BaCuBSe3 (C2/m)
functional: HSE06
mean electron effective mass: 0.43 m_e

Y3Au4Si4 (Immm), neutral Si-on-Au antisite (4-fold site), 33-atom cell
functional: PBEsol
density of states within about 0.4 eV of the Fermi level: 0.342 states/eV per atom

Mg2C3 (Pnnm), (100) surface, 10.5 Å film
functional: LDA
electron affinity: 3.4 eV

Mo3TiS5Se3 (P3m1, trigonal), substitutional Te impurity at the Se site (Te_Se) (site 3 of 3), 1 in 9
functional: vdW-DF-C09
remark: doubtful: it includes the strain energy of another functional's geometry
substitution energy: 0.9 eV

ScS (P6_3/mmc, hexagonal), substitutional Y impurity at the Sc site (Y_Sc), 1 in 18
functional: r2SCAN
density of states within about 0.4 eV of the Fermi level: 0.547 states/eV per atom

RuMoTaTi (F-43m, cubic), substitutional Bi impurity at the Ta site (Bi_Ta), 1 in 8
functional: HSE12s
density of states within about 0.4 eV of the Fermi level: 0.636 states/eV per atom

Cd2OTe (I-42d, tetragonal), (110) surface plane, 4.1 Å film
functional: LDA
remark: doubtful: it includes the strain energy of another functional's geometry
surface energy: 0.4 J/m2

Sn3TiSSe7 (P3m1, trigonal)
functional: r2SCAN+rVV10
theoretical widest gap near the Fermi level: 0.307 eV
theoretical gap between filled and empty levels: 0.307 eV

ZnNi4, film, in (110) orientation,, about 12 Å thick ({210} on the underlying cubic axes)
functional: HSE06
theoretical band gap: 0.0 eV

YBiV2O8 (I-4m2), (100) surface, 10.8 Å film
functional: SOGGA
ionization energy: 7.1 eV

AuCuO2 (P6_3/mmc, hexagonal)
functional: r2SCAN
formation energy: -0.5 eV/atom

Nb4B2SnGe (P-6m2)
functional: PET-OMat-S (machine-learned potential)
volume: 16 Å³/atom

CdLi2GeO4 (Pmn2_1, orthorhombic), substitutional Ga impurity at the Ge site (Ga_Ge), 1 in 4
functional: r2SCAN
lattice constant a: 6.719 Å
lattice constant b: 5.447 Å
lattice constant c: 5.097 Å
mean distance from the doped site to its 4 nearest neighbours: 1.849 Å
change in volume per atom: 0.176 %

Na2BaSiSe4 (I-42m), neutral Se-on-Si antisite, 32-atom cell
functional: PBEsol
theoretical widest gap near the Fermi level: 1.255 eV
theoretical gap between filled and empty levels: 1.255 eV

ZrTiIr2Co2Zn2 (P-4m2), Sc substituting for Ti, 1 in 4
functional: r2SCAN
remark: doubtful: the average over energy may be far from the value at the Fermi level itself, and can even change the other way
density of states within about 0.4 eV of the Fermi level: 0.287 states/eV per atom

SnAg2BaS3Se (P1, triclinic), substitutional Cl impurity at the Se site (Cl_Se), 1 in 4
functional: PBEsol
substitution energy: 0.1 eV